First-principles data

When the (11-20) surface of BaPbF6 (R-3) (11.1 Å film) is calculated with PBEsol+D3(BJ), the electron affinity is 6.0 eV. When trigonal CsRhSe2 (11-20) (P-3m1) (9.7-Å-thick slab) is calculated with r2SCAN meta-GGA, the electron affinity is 2.6 eV.